Simulation summary

At the PET-OMat-S+D3(BJ) (machine-learned potential) level, a v_Al^{0} center in ordered In1.5Al0.5O3 (No. 146) (supercell size: 40 atoms, reference: pure elements) shows a defect formation energy of 12.4 eV. According to rVV10, GeGa2Sb2Te7 (No. 156) has a density of states within about 0.4 eV of the Fermi level of 0.436 states/eV per atom. At the DFT (LDA) level, a K_Ba center in double perovskite NbScBa2O6 (on 1 of 6 sublattice sites) shows a substitution energy of 4.4 eV. At the DFT-PBE level, a v_Sn^{0} center (next to 1 Ge and 3 Sn) in ordered Sn0.5Ge0.25Si0.25 (No. 156) (supercell of 36 atoms) shows a mean outward shift of the defect site's first shell of neighbours of -0.553 Å and a largest shift of a host atom of 0.648 Å. According to DFT-PBE, Co3TiHfGeSi3 (No. 6) has a density of states within about 0.4 eV of the Fermi level of 0.675 states/eV per atom. According to DFT-r2SCAN, CoHfB (No. 189) (remark: doubtful: the average over energy may be far from the value at the Fermi level itself, and can even change the other way) has a density of states within about 0.4 eV of the Fermi level of 0.376 states/eV per atom. According to DFT-PBE, Ni6GeSi5 (Pm) has a lattice constant a of 5.650 Å, a lattice constant b of 3.288 Å, a lattice constant c of 7.774 Å, a density of 6.519 g/cm³, a mean distance to the nearest neighbour of 2.352 Å and a β of the conventional cell of 94.55 °. According to DFT-PBE, Cd3Mg3SeS5 (No. 157) has a density of 3.576 g/cm³, a mean distance to the nearest neighbour of 2.509 Å, a lattice constant a of 7.191 Å, a lattice constant c of 6.734 Å, a mean distance from S to its 4 nearest neighbours of 2.520 Å and a mean distance from Se to its 4 nearest neighbours of 2.636 Å. At the rev-vdW-DF2 level, orthorhombic palladium monosilicide (remark: doubtful: it includes the strain energy of another functional's geometry) shows an energy of formation of -0.5 eV per atom. When it is measured, the formation enthalpy is -54 kJ/mol, or -0.28 eV/atom. At the DFT-HSE06 level, GaCuSSe (No. 9) shows a calculated band gap of 1.8 eV. In experiments on GaCuSSe (I-42d), the optical gap is 1.92 eV (temperature not clearly stated, probably 77 K, absorption). According to DFT-r2SCAN, the α-wolfram (110) surface (slab thickness = 6.7 Å) has a density of states within about 0.2 eV of the Fermi level of 0.780 states/eV per atom. According to PBE+D4, the (010) surface of KLaC2O6 (Cm) (10.4 Å film) has an ionization potential of 6.2 eV.